## Y6MgNi2 [#71]
DFT-r2SCAN results
calculated density: 4.81 g/cc
ΔE vs. competing phases: 15 meV per atom
cohesive energy: 4.16 eV/atom
density of states at the Fermi energy: 1.07 per eV per atom